cubic boron monoarsenide, at 3 GPa; HSE06; theoretical smallest direct gap: 4.168 eV; vs experimental value: BAs (F-43m) at ambient pressure: smallest direct gap 4.12 eV (298 K, ellipsometry)
orthorhombic AlBN₂ in Aem2; r2SCAN+rVV10; theoretical smallest direct gap: 3.870 eV